Computed values

crystal  space group  case  functional  result  measured
RhCuScSi$_{2}$  F222  -  GGA-PBEsol  average DOS within approximately ±0.4 eV of the Fermi level 0.573 states/eV per atom; ω$_{max}$(Γ) of the simulation cell 500.4 cm-1; mixing energy relative to ScRh$_{2}$Si$_{2}$ and ScCu$_{2}$Si$_{2}$ in the I4/mmm structure 43.26 meV atom⁻¹  -
Cd$_{5}$MgS$_{6}$  Cm  -1.2% biaxial strain parallel to (010)  GGA-PBEsol  static k value 9.0  -
Na2Li3InO4  C2  -  GGA-PBEsol  atomic volume 12.4 Å³ per atom  -
Hg4STe3  Cm  -  r²SCAN  D$_{calc}$ 7.644 g/cc; mean nearest-neighbor separation 2.709 angstrom; lattice parameter a 16.79 angstrom; b-axis length 4.546 angstrom; lattice constant c 7.820 angstrom; interaxial angle β in the conventional cell 117.6 deg  -
Sn$_{3}$Ge$_{11}$  R3m  -  r²SCAN  ΔH$_{f}$ 0.05 eV atom⁻¹  -
MoTa$_{2}$  C2/m  -  r²SCAN  D$_{calc}$ 14.82 g/cc; mean nearest-neighbor separation 2.764 angstrom; lattice parameter a 4.565 angstrom; b-axis length 4.568 angstrom; lattice constant c 5.420 angstrom; interaxial angle β in the conventional cell 114.8 deg  -
BaSi2  P4332  +2% biaxial strain in the (111) plane, other dimensions held  GGA-PBEsol  total energy per atom referenced to zero strain 8.404 meV atom⁻¹; average in-plane stress (tensile positive) 2.651 GPa  -
NiMoTi$_{2}$  Fm$\bar{3}$m  in the Ti$_{2}$MoAl lattice  GGA-PBEsol  magnetic moment per atom 0.00 μB per atom  -
CaBeAsH  P3m1  -  DSH  calculated bandgap 2.13 eV  -
NaGeSb  P6$_{3}$mc  ε$_{biax}$ = +2% in the (0001) plane, all other strains zero  GGA-PBEsol  lowest zone-centre optic mode frequency (negative when imaginary) 30.85 cm-1  -
HgCdS$_{2}$  Pmc2$_{1}$  -  r²SCAN  atomic volume 25.7 Å³ per atom  -
rhombohedral perovskite AlLaO$_{3}$  -  -3% biaxial strain parallel to (0001)  HISS  calculated E$_{g}$ (direct) 5.658 eV  unstrained AlLaO3 (perovskite, R-3c): band gap 5.6 eV